## reaction Ru(C2H5)Cp(CO)2* + O* → Ru(CH3CH)Cp(CO)2* + OH* on Ru(0001) precovered with 7.5 O per nm², surface cell area 1.59 nm²
rev-vdW-DF2 results
remark: this method missed its lab check on clean surfaces' barriers; the clean surface's cell may differ in width
ΔEa,app (covered − clean), with gas-phase reference states: 1.57 eV